Simulation summary

ωB97M-V/SMD//B3LYP-D4 gives the third transition state in the aqueous cleavage of the Si-N bond of Si(NH2)3-NH2 (a cluster model of silicon nitride) by acid hydrolysis with H3O⁺ (6 further explicit waters, etchant at 1 mol/L, associative path; at this point: 2 H transfers) a Si-N Wiberg bond order (bond to the leaving group) of 0.38, an intrinsic atomic orbital partial charge on the central silicon atom of 1.73 e and an IAO partial charge of the leaving nitrogen atom of -0.77 e. ωB97M-V/SMD//B3LYP-D4 predicts that the third transition state in the aqueous cleavage of the Si-N bond of Si(OH)3-NH2 (a cluster model of silicon nitride) by HF2⁻ (1 further explicit water, etchant at 1 mol/L, associative path; at this point: Si-N breaks) has a Si-N Wiberg bond order (bond to the leaving group) of 0.23, an intrinsic atomic orbital partial charge on the central silicon atom of 1.93 e and an IAO partial charge of the leaving nitrogen atom of -0.82 e. ωB97M-V/SMD//B3LYP-D4 gives the second transition state (TS2) on the pathway in which H2PO4⁻ attacks Si(CH3)2(NH2)-NHSiH3 (a cluster representing SiCN) in water and breaks its Si–N bond (3 further explicit waters, etchant at 1 mol/L, associative path; at this point: H transfer) a Si-N Wiberg bond order (bond to the leaving group) of 0.53, an intrinsic atomic orbital partial charge on the central silicon atom of 1.59 e and an IAO partial charge of the leaving nitrogen atom of -1.09 e. ωB97M-V/SMD//B3LYP-D4 predicts that intermediate 3 for the H3PO4-mediated scission of the Si–N bond in Si(NH2)2(OH)–NHSiH3 (model cluster for SiNₓ) in water (6 further explicit waters, etchant at 1 mol/L, associative path; at this point: adduct) has a Si-N Wiberg bond order (bond to the leaving group) of 0.66, an intrinsic atomic orbital partial charge on the central silicon atom of 1.75 e and an IAO partial charge of the leaving nitrogen atom of -1.20 e. ωB97M-V/SMD//B3LYP-D4 predicts that the second intermediate minimum on the reaction path for Si–N bond rupture by H2O with H3PO4 assistance in the water-solvated SiN_x model cluster Si(OH)3-NHSi(NH2)3 (3 further explicit waters, etchant at 1 mol/L, associative path; at this point: adduct) has a Si-N Wiberg bond order (bond to the leaving group) of 0.70, an intrinsic atomic orbital partial charge on the central silicon atom of 1.83 e and an IAO partial charge of the leaving nitrogen atom of -1.19 e. ωB97M-V/SMD//B3LYP-D4 gives the third saddle point on the path by which the H2F3⁻ anion cleaves the Si–N bond of the silicon nitride model compound Si(NH2)(OH)2-N(SiH3)2 in water (3 further explicit waters, etchant at 1 mol/L, associative path; at this point: 2 H transfers) a Si-N Wiberg bond order (bond to the leaving group) of 0.50, an intrinsic atomic orbital partial charge on the central silicon atom of 1.85 e and an IAO partial charge of the leaving nitrogen atom of -1.22 e. ωB97M-V/SMD//B3LYP-D4 gives the second transition state in the aqueous cleavage of the Si-N bond of Si(NHSiH3)(NH2)2-NH2 (a silicon nitride cluster model) by HF with H3PO4 (3 further explicit waters, etchant at 1 mol/L, its parts already together, associative path; at this point: Si-F forms and H transfer) a Si-N Wiberg bond order (bond to the leaving group) of 0.49, an intrinsic atomic orbital partial charge on the central silicon atom of 1.72 e, an IAO partial charge of the leaving nitrogen atom of -0.75 e and a WBI of the forming Si–F bond of 0.21. ωB97M-V/SMD//B3LYP-D4 gives the third transition state in the aqueous cleavage of the Si-N bond of Si(NHSiH3)2(NH2)-NH2 (a cluster model of silicon nitride) by OH⁻ with N(CH3)4⁺ (3 further explicit waters, etchant at 1 mol/L, its parts already together, associative path; at this point: Si-N breaks) a Si-N Wiberg bond order (bond to the leaving group) of 0.18, an intrinsic atomic orbital partial charge on the central silicon atom of 1.74 e and an IAO partial charge of the leaving nitrogen atom of -0.82 e. ωB97M-V/SMD//B3LYP-D4 gives intermediate 2 for F⁻-mediated cleavage of the Si–N bond of Si(NH2)2(OH)–NHSiH3, a cluster model of silicon nitride, in water (4 further explicit waters, etchant at 1 mol/L, associative path; at this point: adduct) a Si-N Wiberg bond order (bond to the leaving group) of 0.35, an intrinsic atomic orbital partial charge on the central silicon atom of 1.80 e, an IAO partial charge of the leaving nitrogen atom of -0.96 e and a Wiberg bond order of the new Si–F bond of 0.49. ωB97M-V/SMD//B3LYP-D4 gives the third intermediate in the aqueous cleavage of the Si-N bond of SiF3-NHSi(NH2)3 (a cluster model of silicon nitride) by HF with H3O⁺ (3 further explicit waters, etchant at 1 mol/L, its parts already together, associative path; at this point: adduct) a Si-N Wiberg bond order (bond to the leaving group) of 0.42, an intrinsic atomic orbital partial charge on the central silicon atom of 1.98 e, an IAO partial charge of the leaving nitrogen atom of -0.96 e and a Wiberg bond order of the new Si–O bond of 0.42. ωB97M-V/SMD//B3LYP-D4 predicts that the first intermediate in the aqueous cleavage of the Si-N bond of Si(OH)F2-NHSiH3 (a cluster model of silicon nitride) by two HF (3 further explicit waters, etchant at 1 mol/L, its parts already together, associative path; at this point: adduct) has a Si-N Wiberg bond order (bond to the leaving group) of 0.67, an intrinsic atomic orbital partial charge on the central silicon atom of 1.98 e and an IAO partial charge of the leaving nitrogen atom of -1.14 e. ωB97M-V/SMD//B3LYP-D4 gives the transition state in the aqueous cleavage of the Si-N bond of Si(CH3)3-NHSiH3 (a cluster model of SiCN) by HF with HCl (3 further explicit waters, etchant at 1 mol/L, its parts already together, direct path with no adduct; at this point: Si-F forms, Si-N breaks and 2 H transfers) a Si-N Wiberg bond order (bond to the leaving group) of 0.46, an intrinsic atomic orbital partial charge on the central silicon atom of 1.49 e, an IAO partial charge of the leaving nitrogen atom of -0.94 e and a WBI of the forming Si–F bond of 0.22. ωB97M-V/SMD//B3LYP-D4 gives the second intermediate (INT2) in Si-N bond cleavage by HF2⁻(aq) in silicon nitride represented by the cluster SiF3-N(SiH3)2 (4 further explicit waters, etchant at 1 mol/L, associative path; at this point: adduct) a Si-N Wiberg bond order (bond to the leaving group) of 0.58, an intrinsic atomic orbital partial charge on the central silicon atom of 1.94 e and an IAO partial charge of the leaving nitrogen atom of -1.33 e. ωB97M-V/SMD//B3LYP-D4 predicts that the transition state in the aqueous cleavage of the Si-N bond of Si(CH3)3-NHSiH3 (a cluster model of SiCN) by HF2⁻ with NH4⁺ (3 further explicit waters, etchant at 1 mol/L, its parts already together, direct path with no adduct; at this point: Si-F forms and Si-N breaks) has a Si-N Wiberg bond order (bond to the leaving group) of 0.52, an intrinsic atomic orbital partial charge on the central silicon atom of 1.48 e, an IAO partial charge of the leaving nitrogen atom of -0.94 e and a WBI of the forming Si–F bond of 0.11. ωB97M-V/SMD//B3LYP-D4 gives the first transition state in the aqueous cleavage of the Si-N bond of Si(NH2)2(OH)-NH2 (a cluster model of silicon nitride) by F⁻ with NH4⁺ (3 further explicit waters, etchant at 1 mol/L, its parts already together, associative path; at this point: Si-F forms) a Si-N Wiberg bond order (bond to the leaving group) of 0.50, an intrinsic atomic orbital partial charge on the central silicon atom of 1.80 e, an IAO partial charge of the leaving nitrogen atom of -0.78 e and a WBI of the forming Si–F bond of 0.16. ωB97M-V/SMD//B3LYP-D4 predicts that the transition state in the aqueous cleavage of the Si-N bond of Si(CH3)3-NHSiH3 (a cluster model of SiCN) by H3PO4 with H3O⁺ (3 further explicit waters, etchant at 1 mol/L, its parts already together, direct path with no adduct; at this point: Si-O forms, Si-N breaks and H transfer) has a Si-N Wiberg bond order (bond to the leaving group) of 0.17, an intrinsic atomic orbital partial charge on the central silicon atom of 1.50 e, an IAO partial charge of the leaving nitrogen atom of -0.98 e and a WBI of the forming Si–O bond of 0.48.